Calculated properties

| Formula | Case | Method | Remark | Result |
|---|---|---|---|---|
| a-InGaZnO (In:Ga:Zn = 3:1:2) | O atom (bonded to 3 In and 1 Zn; 3.62 Å from the defect) at an O vacancy (charge 0; the missing O was bonded to 2 In and 1 Ga; nearest metals Ga at 1.5 Å, In at 1.8 Å, In at 2.5 Å, Ga at 3.4 Å and Zn at 3.5 Å) | HSE06 on r²SCAN geometries | such values missed their lab check; a learned potential made the glass | ¹⁷O C_Q -2.04 MHz |
| regular Zn-O bond near the a-Al2O3/a-InGaZn4O7 interface | 0.2 Å into the amorphous Al2O3 from interface 1, total charge 0, reaction: among the atoms of Zn-O + HF, a step that breaks Zn-O, O-H, O-Al, Al-O, Al-O, Al-O, Al-O and F-H and forms Ga-O, O-Al, O-Al, O-Al, Al-O, Al-F, Al-O, Al-O, Al-O, Al-F, Al-O and O-H | HSE | one path at one site in one model; a more direct path may be much lower; an end point may not be fully relaxed; may include a change elsewhere in the stack; more than one step, with one saddle converged; the path dips below its start; not checked against measurements | forward energy barrier 0.23 eV |
| SiO2 (amorphous, 4.1 surface OH per nm²) | Hf atom (in a molecule with no bond to the surface; bonded to 12 C) of intact adsorbed HfCp2Me2, coverage 0.69 per nm² | HSE06 ΔSCF on r²SCAN+rVV10 geometries | not checked against measurements; one small patch, and a learned potential made the glass; the surface is metastable, as it has a lower form; less sure for a transition metal in a compound | core-level Hf 4f7/2 binding-energy shift (relative to Hf bonded to 12 C in gaseous HfCp2Me2) -0.18 eV |
| gas-phase dissociative ionization e⁻ + SiMe3(NHMe) → SiMe2(NHMe) + CH3⁺ + 2 e⁻ | - | B2GP-PLYP-D3(BJ)//ωB97X-D3(BJ) | not checked against measurements | thermochemical threshold Eth(0 K) 13.56 eV |